Calculated properties

According to GAM, LiGeBiTe3 (space group P3m1) (remark: doubtful) has a mean electronic relative permittivity of 15.51 and a long-wavelength refractive index (mean over directions) of 3.938.
At the LDA level, willemite-II silicon nitride (space group I-43d) shows a mean electronic relative permittivity of 4.702, a long-wavelength refractive index (mean over directions) of 2.168 and a birefringence (extraordinary less ordinary index) of 0.000. In the lab, Si3N4 (amorphous) shows an electronic permittivity of 3.8. In the lab, Si3N4 (phase not stated) shows a refractive index of 2.04 (at 500 nm, 298 K).
According to PBEsol, Au3K2CsSb2 (space group R-3m) (remark: doubtful) has a mean electronic relative permittivity of 10.78 and a long-wavelength refractive index (mean over directions) of 3.284.
At the PBEsol level, Hf2PtNiSi2 (space group R3m) (remark: doubtful) shows a mean electronic relative permittivity of 17.63 and a long-wavelength refractive index (mean over directions) of 4.199.